First-principles data

Calculations on Hf2NbAl [Fm-3m, no. 225] with r²SCAN yield a net magnetization of 0.0 μB per atom. With r²SCAN, we obtain for Ca2GdTaO6 double perovskite (remark: the magnetic order is undecided) a net magnetization of 0.7 μB per atom. Calculations on β1-NiZn with r²SCAN yield a net magnetization of 0.0 μB per atom. With r²SCAN, we obtain for Zr2VN3 [Immm] a net magnetization of 0.0 μB per atom. With GGA-PBEsol, we obtain for Ti2PbC [P63/mmc] a net magnetization of 0.0 μB per atom. Calculations on LaPdGa3 [I-4m2, no. 119] with r2SCAN+rVV10 yield a net magnetization of 0.0 μB per atom. With r²SCAN, we obtain for Ta3GaC2 [P63/mmc, no. 194] a net magnetization of 0.0 μB per atom. Calculations on NiSiO3 [C2/c, no. 15] with r2SCAN+U yield a net magnetization of 0.0 μB per atom.